{"formula": "hafnium diselenide", "sg": "Pa-3", "xc": "DFT (LDA)", "remark": "doubtful: it includes the strain energy of another functional's geometry", "E − E_1T [meV/atom]": 293.9}
{"formula": "niobium ditelluride", "sg": "Pa-3", "xc": "optB86b-vdW", "remark": "doubtful: it includes the strain energy of another functional's geometry", "E − E_1T [meV/atom]": 367.1}